Simulation summary

CuRh5 (C2/m), (010) face, 3.8 Å slab by MACE-MPA-0 (machine-learned potential) → surface formation energy 2.08 J/m²
In2Cs2As2O (C2/m), (010) face, 6.5 Å slab by HSE06 hybrid DFT → surface formation energy 0.43 J/m²
ZnHf2C (P63/mmc), (10-10) face, 11.2 Å slab by r2SCAN meta-GGA → surface formation energy 2.19 J/m²
In3SbTe2 (P-3m1), (10-10) face, 14.9 Å slab by PET-OMat-S (machine-learned potential) → surface formation energy 0.32 J/m²
Cu3NiPt (Imm2), (010) face, 7.0 Å slab by MACE-MPA-0 (machine-learned potential) → surface formation energy 1.63 J/m²
DyMoB4 (Pbam), (010) surface, 11.6 Å film by PET-OMat-S (machine-learned potential) → surface formation energy 2.46 J/m²
HfZnN2 (P3m1), (11-20) face, 6.5 Å slab by PET-OMat-S (machine-learned potential) → surface formation energy 1.43 J/m²
CaCu2Si (R-3m), (10-10) surface, 5.9 Å film by DFT-LDA (remark: doubtful: it includes the strain energy of another functional's geometry) → surface formation energy 1.60 J/m²
HfPdSi (P21/m), (010) surface, 5.8 Å film by HSE06 hybrid DFT (remark: doubtful: it includes the strain energy of another functional's geometry) → surface formation energy 2.38 J/m²
Ga3VNb4 (I4/mcm), (101) face, 11.1 Å slab by r2SCAN meta-GGA → surface formation energy 2.34 J/m²
HfGe (Cmcm), (010) face, 10.0 Å slab by r2SCAN meta-GGA → surface formation energy 1.42 J/m²
Mg3Pd3Ga2 (Cmcm), (001) surface, 6.5 Å film by MACE-MPA-0 (machine-learned potential) → surface formation energy 0.92 J/m²